Simulation summary

## SnGePb14 in P-42m
PET-OMat-S (machine-learned potential) results
volume: 41.7 Å³/atom

## Sr$_{3}$Bi$_{4}$ in #43
PBEsol results
density: 7.371 g/cm³
mean distance to the nearest neighbour: 3.246 Å
lattice constant a: 16.15 Å
lattice constant b: 19.24 Å
lattice constant c: 6.372 Å
mean distance from the Bi site to its first shell of neighbours: 3.122 Å

## TiWNbCo9 in P4mm
PBE results
volume: 11.6 Å³/atom

## SnGeO4 in P-421m
PBE results
volume: 11.3 Å³/atom

## HfVS$_{4}$ in #164
LDA (VWN) results
calculated band gap: 0.00 eV

## zincblende Sn$_{0.5}$Ge$_{0.5}$, +1.5% shear strain between [110] and [001]
optB88-vdW results
density of states within about 0.2 eV of the Fermi level: 0.068 states/eV per atom
energy relative to the unstrained cell: 0.611 meV/atom
shear stress: 0.451 GPa

## BaAlS2F in P4/mmm
r²SCAN results
calculated band gap: 0.53 eV

## ordered WTaGe$_{1.5}$Si$_{2.5}$ in #6
LDA results
remark: doubtful: it includes the strain energy of another functional's geometry
formation energy: -0.33 eV/atom